Computed values

We ran r2SCAN meta-GGA on BaMgAg (Pnma) and found that its enthalpy of formation is -0.20 eV atom⁻¹.
We ran SevenNet-l3i5 (machine-learned potential) on La3Ag2Al4 (C2/m) and found that its enthalpy of formation is -0.44 eV atom⁻¹.
When triclinic Sc2CuS2Te2O14 (P-1, no. 2) is calculated with DFT (PBEsol), the enthalpy of formation is -1.87 eV atom⁻¹.
When HfZr3Zn2In5 (Pm) is calculated with DFT (PBEsol), the enthalpy of formation is -0.32 eV atom⁻¹.
When monoclinic TaW3Mo4 (P2/m, no. 10) is calculated with DFT (PBEsol), the enthalpy of formation is -0.05 eV atom⁻¹.
We ran BEEF-vdW on hexagonal scandium polonide (P6_3/mmc, no. 194) (remark: doubtful: it includes the strain energy of another functional's geometry) and found that its enthalpy of formation is -0.61 eV atom⁻¹.
We ran BEEF-vdW on CsPbIBr2 (Cmc21) and found that its enthalpy of formation is -1.44 eV atom⁻¹.
We ran WC on hexagonal LiBa2AgP2 (P-6m2, no. 187) (remark: doubtful: it includes the strain energy of another functional's geometry) and found that its enthalpy of formation is -0.86 eV atom⁻¹.